Calculations on the loss of one H atom from adsorbed C2H5 to the Al/Sc-terminated Al3Sc(111) surface, leaving C2H4* and H* with harmonic transition-state theory on r2SCAN+rVV10//rev-vdW-DF2 (remark: the same calculation in rev-vdW-DF2 missed its lab check on barriers) yield a log10(k1/s⁻¹), forward step, T = 200 °C of 5.2, a log10(k1/s⁻¹), forward step, T = 300 °C of 6.7, a log10(k1/s⁻¹), forward step, T = 400 °C of 7.8 and a log10 of the site-normalized backward rate constant in s⁻¹ at unit coverages, 300 °C of 5.5. With r²SCAN, we obtain for an O atom (bonded to 1 In and 2 Ga; 2.58 Å from the defect) at an O vacancy holding one H (charge +1; as H on metal; the missing O was bonded to 2 In and 1 Ga; nearest metals Ga at 1.9 Å, In at 2.0 Å, In at 2.4 Å, Ga at 3.3 Å and Zn at 3.4 Å) in amorphous InGaZnO4 quenched at 3 K/ps (remark: such values missed their lab check; a learned potential made the glass) a C_Q(¹⁷O) of 5.31 MHz and a quadrupolar asymmetry parameter ηQ of 0.48. With r2SCAN-D4//PBE0-D3(BJ), we obtain for the gas-phase reaction GaMe2I → GaMe2 + I (remark: not checked against measurements) a BDE at 298 K of 325.4 kJ mol⁻¹. Calculations on the 6-cation-layer free-standing (100) slab of NaCl-type ZnO (Fm-3m) (uncovered surfaces) with one-shot HSE06 on r2SCAN+rVV10 orbitals and geometries (remark: this method missed its lab check; the k-mesh can miss a band edge) yield an ionization energy from the bulk VBM averaged over both surfaces of 6.31 eV. With PBEsol ΔSCF on r2SCAN+rVV10 geometries, we obtain for an O atom (bonded to C, and to Rh of the surface) of intact adsorbed HCOOH on clean Rh(111) (surface coverage 1.01 nm⁻²) (remark: not checked against measurements; at best metastable, as a reacted form is lower) an O 1s core-electron binding energy shift (ΔCEBE) relative to O bound to C in an isolated HCOOH molecule once the adsorbate-free substrate's work function is added of -1.44 eV. Calculations on ditungsten nitride [I41/amd] with r²SCAN (remark: not checked against measurements; the lattice has imaginary phonons at 295 K in one or more functionals) yield a W s-orbital share of the PDOS at EF of 2 %, a W p-state weight in the summed PDOS at EF of 2 %, a W d contribution to the projected density of states at the Fermi level of 87 %, a N s-orbital share of the PDOS at EF of 1 % and a N p-state weight in the summed PDOS at EF of 8 %. Calculations on a Si atom (bonded to 2 Cl) of gaseous silicon dichloride (SiCl2) (isolated molecule) with r2SCAN ΔSCF on r2SCAN+rVV10 geometries yield a Si 2p3/2 binding energy (referenced to the vacuum level, calibrated to one measured line) of 109.23 eV, a ΔEB(Si 2p3/2) relative to Si bound to 4 H in SiH4(g) of 2.13 eV, an initial-state component of the Si 2p3/2 binding energy shift with respect to Si coordinated by 4 H atoms in gaseous SiH4 of 2.31 eV and a final-state contribution to the Si 2p3/2 core-level shift relative to Si bonded to 4 H in gas-phase SiH4 of -0.18 eV. With r²SCAN, we obtain for an O atom (bonded to 2 In and 2 Zn; 3.35 Å from the defect) (the lower in shift of 2 such) at interstitial H (charge -1; as a hydroxyl; nearest metals Zn at 2.3 Å, Zn at 2.4 Å, In at 2.7 Å, Zn at 2.7 Å and Zn at 2.8 Å) in amorphous indium zinc oxide with an atomic In:Zn ratio of 1:3 (remark: not checked against measurements; a learned potential made the glass; it may ionize in a larger cell; metals trap two of the electrons, and in HSE06 such forms are almost never as stable as charge +1; without the cell's charged background, about 0.2 eV higher per unit of positive charge; with the core hole its sign may differ) an initial-state O 1s core-level shift (CLS) from the mean O binding energy in the defect-free film of -0.53 eV and an initial-state chemical shift of the O 1s XPS binding energy from the same atom's defect-free value of -0.61 eV.